Computed values

* trigonal Mo2TiSiC4 (#156), P3m1 site ordering, fraction of unlike pairs = 40%: SevenNet-l3i5 (machine-learned potential) energy measured from that of the P3m1 ordering with an unlike-pair fraction of 20% 7.484 meV atom⁻¹